Computed values

compound & space group & method & result \\
\hline
orthorhombic ScSn₅ & No. 65 & r2SCAN meta-GGA & partial DOS of Sc 3d states at EF per eV and Sc atom 0.95; partial DOS of Sn 5s states at EF per eV and Sn atom 0.093; partial DOS of Sn 5p states at EF per eV and Sn atom 0.40 \\
cubic CoFeNiZn & No. 216 & r2SCAN meta-GGA & first-neighbor distance r(Co–Zn) 2.46 angstrom; first-neighbor distance r(Fe–Co) 2.46 angstrom; first-neighbor distance r(Fe–Ni) 2.46 angstrom \\